Simulation summary

Task: estimate the r²SCAN result for an ordered substitutional alloy with O occupying 1/8 of the N sites in AlN (aluminium nitride) [P63mc] (wurtzite-derived Al8N7O supercell, neutral, symmetry lowered to Cm).
Answer: mean lattice constant a (of the host's cell) 3.089 Å, mean lattice constant b (of the host's cell) 3.124 Å, mean lattice constant c (of the host's cell) 5.047 Å, mean cell angle α (of the host's cell) 88.09 degrees, mean cell angle γ (of the host's cell) 119.62 degrees and magnetic moment of O 0.12 μB